## a-InGaZnO4 (cooling rate 3 K/ps), Ga atom (bonded to 4 O; 3.54 Å from the defect) at an O vacancy (charge 0; the missing O was bonded to 3 In; nearest metals In at 1.7 Å, In at 2.1 Å, In at 2.4 Å, Ga at 2.9 Å and Ga at 3.5 Å)
HSE06 on r²SCAN geometries results
remark: such values missed their lab check; a learned potential made the glass; the sign means little, as η is near 1
⁷¹Ga NMR quadrupolar coupling parameter C_Q: 23.1 MHz